Formula	Case	Theory	Remark	Result
Ga-doped m-Hf₀.₅Zr₀.₅O₂ (P21/c), 6.25 cat% Ga, with 1.56% compensating O vacancies	in-plane cell vectors of the polar phase's (111) plane scaled by -2% biaxial strain, own orientation of lowest energy, one special quasi-random Hf₁₅Zr₁₅Ga₂O₆₃ cell	DFT (r2SCAN)	not checked against measurements; the monoclinic phase is strongly distorted	mean static permittivity (at fixed strain) 21.5; static permittivity normal to the film (at fixed strain, with its long axis at about 55° to the film's normal, its twofold axis at about 55° to the film's normal and the normal within its acute angle) 19.5; mean optical permittivity 4.64; lowest principal static permittivity (at fixed strain) 15.8; middle principal static permittivity (at fixed strain) 21.2; highest principal static permittivity (at fixed strain) 27.6
Hf₀.₅Zr₀.₅O₂, tetragonal, S.G. P42/nmc, cation sites 6.25% Ge and 6.25% Ti	fully relaxed, single Hf₁₄Zr₁₄Ge₂Ti₂O₆₄ SQS	DFT (PBEsol)	the same calculation in r2SCAN+rVV10 missed its lab check; the tetragonal cell is distorted, and is tetragonal only on average; the cell is held, and may deform if free; functionals disagree widely	mean static permittivity (at fixed strain) 45.7; lowest principal static permittivity (at fixed strain) 20.8; middle principal static permittivity (at fixed strain) 47.2; highest principal static permittivity (at fixed strain) 69.2
polar orthorhombic (Pca21) Hf0.25Zr0.75O2 with Ge on 3.12% of the cation sites	stress-free, one quasi-random Zr24Hf7GeO64 cell	r2SCAN+rVV10	-	mean static permittivity (at fixed strain) 24.4; static permittivity along the long axis a (at fixed strain) 20.5; static permittivity along b (at fixed strain) 26.4; static permittivity along the polar axis c (at fixed strain) 26.3
monoclinic P21/c HfO₂ co-doped with La (12.5%) and Nb (12.5%) on the cation sublattice	fully relaxed, single Hf₂₄La₄Nb₄O₆₄ SQS	hybrid DFT (HSE06)	-	mean static permittivity (at fixed strain) 21.6; lowest principal static permittivity (at fixed strain) 17.0; middle principal static permittivity (at fixed strain) 21.7; highest principal static permittivity (at fixed strain) 26.2
anatase phase of TiO₂	(112)-oriented film under +0.5% biaxial strain, space group C2/c, axes of the ideal anatase cell with a ≤ b, single domain, 0 K, constant strain	r2SCAN+rVV10 with PBEsol's Born charges and ε∞	this method missed its lab check	mean static permittivity 48.9; static permittivity normal to the film 49.5; static permittivity along a 59.3; static permittivity along b 59.3; static permittivity along c 28.1
tetragonal (P42/nmc) Hf0.5Zr0.5O2 with Ga on 12.5% of the cation sites and Nb on 12.5% of the cation sites	stress-free, one quasi-random Hf12Zr12Ga4Nb4O64 cell	hybrid DFT (HSE06)	the same calculation in r2SCAN+rVV10 missed its lab check; the tetragonal cell is distorted, and is tetragonal only on average	mean static permittivity (at fixed strain) 39.9; lowest principal static permittivity (at fixed strain) 18.3; middle principal static permittivity (at fixed strain) 46.9; highest principal static permittivity (at fixed strain) 54.7
rutile TiO2 with 1 Al for Ti and 1 V for Ti in 8 formula units	lowest arrangement found, stress-free, space group P1, the ideal rutile cell's axes a ≤ b, single domain at 0 K and fixed strain	DFT (LDA)	the same calculation in r2SCAN+rVV10 missed its lab check; the cell is polar, so this may be a frozen ferroelectric's response; undoped rutile TiO2 comes out much too soft	mean static permittivity 64.3; static permittivity along a 59.7; static permittivity along b 65.1; static permittivity along c 68.2
anatase TiO2 with 2 Al for Ti and 1 O vacancy in 24 formula units	lowest arrangement found, stress-free, space group P2/m, the ideal anatase cell's axes a ≤ b, single domain at 0 K and fixed strain	DFT (LDA)	the same calculation in r2SCAN+rVV10 missed its lab check	mean static permittivity 36.9; static permittivity along a 39.4; static permittivity along b 47.7; static permittivity along c 23.7
Ni-doped polar orthorhombic ZrO₂ (Pca2₁) with Ni on 9.38% of cation sites and charge-compensating vacancies on 4.69% of O sites	fully relaxed, single Zr₂₉Ni₃O₆₁ SQS	DFT (PBEsol)	-	mean static permittivity (at fixed strain) 30.5; static permittivity along the long axis a (at fixed strain) 23.4; static permittivity along b (at fixed strain) 27.6; static permittivity along the polar axis c (at fixed strain) 40.7
monoclinic Hf₀.₅Zr₀.₅O₂ (P21/c)	in-plane cell vectors of the polar phase's (011) plane scaled by +3% biaxial strain, own orientation of lowest energy, one special quasi-random Hf₁₆Zr₁₆O₆₄ cell	DFT (PBEsol)	not checked against measurements	mean static permittivity (at fixed strain) 21.4; static permittivity normal to the film (at fixed strain, with its long axis at about 45° to the film's normal, its twofold axis in the film's plane and the normal within its obtuse angle) 22.0; mean optical permittivity 5.35; lowest principal static permittivity (at fixed strain) 17.9; middle principal static permittivity (at fixed strain) 23.1; highest principal static permittivity (at fixed strain) 23.3
polar orthorhombic (Pca21) HfO2 with Ba on 3.12% of the cation sites and compensating vacancies on 1.56% of the O sites	(111) film at 0% biaxial strain, one quasi-random Hf31BaO63 cell	DFT (PBEsol)	not checked against measurements	mean static permittivity (at fixed strain) 22.6; static permittivity normal to the film (at fixed strain) 22.8; mean optical permittivity 5.12; static permittivity along the long axis a (at fixed strain) 20.4; static permittivity along b (at fixed strain) 24.1; static permittivity along the polar axis c (at fixed strain) 23.2
tetragonal (P42/nmc) phase of ZrO₂ doped with Al on 6.25% of cation sites, with 1.56% of the O sites vacant for charge compensation	in-plane cell vectors of the polar phase's (111) plane scaled by +3% biaxial strain, own orientation of lowest energy, one special quasi-random Zr₃₀Al₂O₆₃ cell	r2SCAN+rVV10	this method missed its lab check; the tetragonal cell is distorted, and is tetragonal only on average	mean static permittivity (at fixed strain) 40.5; static permittivity normal to the film (at fixed strain, with its fourfold axis at about 55° to the film's normal) 30.9; lowest principal static permittivity (at fixed strain) 19.2; middle principal static permittivity (at fixed strain) 36.2; highest principal static permittivity (at fixed strain) 66.1
Mg-doped polar orthorhombic ZrO₂ (Pca2₁) with Mg on 3.12% of cation sites and charge-compensating vacancies on 1.56% of O sites	(111) film, -3% biaxial strain, one Zr₃₁MgO₆₃ SQS	DFT (r2SCAN)	not checked against measurements	mean static permittivity (at fixed strain) 25.1; static permittivity normal to the film (at fixed strain) 27.2; mean optical permittivity 4.96; static permittivity along the long axis a (at fixed strain) 20.3; static permittivity along b (at fixed strain) 24.8; static permittivity along the polar axis c (at fixed strain) 30.1
rutile TiO2 with 2 Al for Ti and 1 O vacancy in 16 formula units	lowest arrangement found, (100) film at +1% biaxial strain, space group P1, the ideal rutile cell's axes, single domain at 0 K and fixed strain	DFT (PBEsol)	the same calculation in r2SCAN+rVV10 missed its lab check; the rutile cell can't hold a distortion that may lower it; the cell is polar, so this may be a frozen ferroelectric's response; undoped rutile TiO2 comes out much too soft	mean static permittivity 106; static permittivity normal to the film 89.7; static permittivity along a 90.1; static permittivity along b 102; static permittivity along c 124
rutile TiO₂ supercell (16 formula units) containing 1 interstitial H plus 1 Al substituting for Ti	stress-free P1 phase, most stable arrangement tested, ideal rutile frame with a ≤ b, single-domain state at fixed strain and 0 K	DFT (PBEsol)	the same calculation in r2SCAN+rVV10 missed its lab check; the rutile cell can't hold a distortion that may lower it; functionals disagree over twofold along one direction; the cell is polar, so this may be a frozen ferroelectric's response; undoped rutile TiO2 comes out much too soft	mean static permittivity 273; static permittivity along a 151; static permittivity along b 201; static permittivity along c 468
anatase TiO₂ supercell of 16 formula units with 1 Ti replaced by Mg and 1 O vacancy	lowest arrangement found, stress-free, space group Pm, the ideal anatase cell's axes a ≤ b, single domain at 0 K and fixed strain	DFT (PBEsol)	the same calculation in r2SCAN+rVV10 missed its lab check; the cell is polar, so this may be a frozen ferroelectric's response	mean static permittivity 49.2; static permittivity along a 58.8; static permittivity along b 63.8; static permittivity along c 24.9
(Al, Nb) co-doped Ruddlesden-Popper Sr₃Ti₂O₇ (1 Al and 1 Nb on Ti sites per 2 formula units)	lowest arrangement found, stress-free, space group Amm2, the ideal Ruddlesden-Popper cell's axes a ≤ b, single domain at 0 K and fixed strain	r2SCAN+rVV10 with PBEsol's Born charges and ε∞	this method missed its lab check	mean static permittivity 44.6; static permittivity along a 56.6; static permittivity along b 56.6; static permittivity along c 20.4
Ga-doped m-ZrO₂ (P21/c), 6.25 cat% Ga, with 1.56% compensating O vacancies	in-plane cell vectors of the polar phase's (001) plane scaled by +1% biaxial strain, own orientation of lowest energy, one special quasi-random Zr₃₀Ga₂O₆₃ cell	r2SCAN+rVV10	not checked against measurements	mean static permittivity (at fixed strain) 19.2; static permittivity normal to the film (at fixed strain, with its long axis in the film's plane and its twofold axis in the film's plane) 21.9; mean optical permittivity 4.79; lowest principal static permittivity (at fixed strain) 16.2; middle principal static permittivity (at fixed strain) 19.4; highest principal static permittivity (at fixed strain) 22.1
anatase phase of TiO₂	(001) film strained 50% of the way to the lattice of LaNiO3, space group I41/amd, the ideal anatase cell's axes a ≤ b, single domain at 0 K and fixed strain	DFT (PBEsol)	the same calculation in r2SCAN+rVV10 missed its lab check	mean static permittivity 55.8; static permittivity normal to the film 29.5; static permittivity along a 69.0; static permittivity along b 69.0; static permittivity along c 29.5
tetragonal polymorph of HfO₂ (P42/nmc) with silicon replacing 6.25% of the host cations	in-plane cell vectors of the polar phase's (111) plane scaled by -1% biaxial strain, own orientation of lowest energy, one special quasi-random Hf₃₀Si₂O₆₄ cell	r2SCAN+rVV10	this method missed its lab check; the tetragonal cell is distorted, and is tetragonal only on average; linear only in small fields; functionals disagree widely	mean static permittivity (at fixed strain) 95.6; static permittivity normal to the film (at fixed strain, with its fourfold axis at about 55° to the film's normal) 181.5; lowest principal static permittivity (at fixed strain) 20.1; middle principal static permittivity (at fixed strain) 36.3; highest principal static permittivity (at fixed strain) 230.4
ZrO₂, tetragonal, S.G. P42/nmc, cation sites 6.25% La and 6.25% Nb	in-plane cell vectors of the polar phase's (001) plane scaled by -2% biaxial strain, own orientation of lowest energy, one special quasi-random Zr₂₈La₂Nb₂O₆₄ cell	r2SCAN+rVV10	this method missed its lab check	mean static permittivity (at fixed strain) 40.1; static permittivity normal to the film (at fixed strain, with its fourfold axis along the film's normal) 22.0; lowest principal static permittivity (at fixed strain) 22.0; middle principal static permittivity (at fixed strain) 47.8; highest principal static permittivity (at fixed strain) 50.7
monoclinic P21/c Hf₀.₅Zr₀.₅O₂ co-doped with Al (6.25%) and Ta (6.25%) on the cation sublattice	in-plane cell vectors of the polar phase's (001) plane scaled by +2% biaxial strain, own orientation of lowest energy, one special quasi-random Hf₁₄Zr₁₄Al₂Ta₂O₆₄ cell	DFT (LDA)	not checked against measurements	mean static permittivity (at fixed strain) 18.8; static permittivity normal to the film (at fixed strain, with its long axis in the film's plane and its twofold axis in the film's plane) 21.2; mean optical permittivity 5.10; lowest principal static permittivity (at fixed strain) 15.9; middle principal static permittivity (at fixed strain) 19.2; highest principal static permittivity (at fixed strain) 21.3
perovskite-phase BaZrO₃	(001) film at +3% biaxial strain, space group Ima2, pseudocubic axes a ≤ b, single domain at 0 K and fixed strain	DFT (LDA)	not checked against measurements; functionals disagree on how polar it is; the cell is polar, so this may be a frozen ferroelectric's response; its symmetry isn't settled	mean static permittivity 186; static permittivity normal to the film 36.9; static permittivity along a 260; static permittivity along b 260; static permittivity along c 36.9
Ti-site-substituted BaTiO₃ in the perovskite structure (6 Hf per 8 f.u.)	one special quasirandom structure, stress-free geometry, space group P4mm, pseudocubic a ≤ b ≤ c, mechanically clamped single domain at 0 K	DFT (PBEsol)	the same calculation in r2SCAN+rVV10 missed its lab check; the cell is polar, so this may be a frozen ferroelectric's response; its symmetry isn't settled	mean static permittivity 69.6; static permittivity along a 85.5; static permittivity along b 85.5; static permittivity along c 37.9